With r2SCAN+rVV10, we obtain for KAgClF in P63mc a calculated direct gap Eg^dir of 2.39 eV.
Calculations on BiNi2Te3 in C2/m with r2SCAN+rVV10 yield a per-atom electron population of the occupied Te(5s) states of 1.9, a centre of gravity of the occupied Te 5s states with respect to the Fermi energy of -11.80 eV, a per-atom electron population of the occupied Te(5p) states of 4.2 and a centre of gravity of the occupied Te 5p states with respect to the Fermi energy of -3.58 eV.
With r2SCAN+rVV10 shifted to the HSE06 gap, we obtain for monoclinic ScCmCl6 in C2, monoclinic a refractive index along c* at a wavelength of 589 nm of 1.80, an a-axis refractive index at 589 nm of 1.84 and a refractive index along the b axis at 589 nm of 1.85.
With r²SCAN, we obtain for monoclinic Y2Mg2Cu3 in C2/m, monoclinic a spectral width of the indefinite-permittivity range of 0.00 eV and an average imaginary part of the interband relative permittivity (800–2500 nm) of 43.